Simulation summary

* PdNiGeSi (space group Pmm2), (110) slab, 4.6 Å slab: DFT (PBEsol) surface energy 1.0 J/m²
* Pt-Ni compound PtNi3 (space group C2/m), (100) slab, 4.2 Å slab: MEAM (force field) surface energy 1.6 J/m²
* zinc-blende boron antimonide, (110) slab, 9.3 Å slab: RPBE (remark: doubtful: it includes the strain energy of another functional's geometry) surface energy 1.1 J/m²
* Na2Te (space group Fm-3m), (110) surface, 12.9 Å film: DFT-LDA (remark: doubtful: it includes the strain energy of another functional's geometry) surface energy 0.3 J/m²
* BaGa2As2 (barium gallium arsenide) (space group P2_1/c), (010) slab, 9.9 Å slab: PET-MAD-S 1.6 (machine-learned potential) surface energy 0.8 J/m²
* Co-Mn compound Co3Mn (space group Pm-3m), (111) slab, 3.9 Å slab: RPBE (remark: doubtful: it includes the strain energy of another functional's geometry) surface energy 2.1 J/m²
* In2Al3P4As (space group R3m), (11-20) surface, 6.0 Å film: PET-OMat-S+D3(BJ) (machine-learned potential) surface energy 1.0 J/m²
* Cd5S3SeTe (space group R3m), (11-20) slab, 6.4 Å slab: PBE+D3(BJ) (remark: doubtful: it includes the strain energy of another functional's geometry) surface energy 0.5 J/m²
* Sr2OS (space group R-3m), (11-20) slab, 7.8 Å slab: DFT (PBE) (remark: doubtful: it includes the strain energy of another functional's geometry) surface energy 0.6 J/m²
* Ga2Al3P5 (space group Cm), (010) surface, 7.7 Å film: MACE-MPA-0 (machine-learned potential) surface energy 0.8 J/m²
* PtCu5 (space group P-3m1), (10-10) surface, 9.0 Å film: DFT (PBEsol) surface energy 1.8 J/m²
* barium disulfide (space group Cmmm), (100) slab, 6.5 Å slab: PET-MAD-S 1.6 (machine-learned potential) surface energy 1.0 J/m²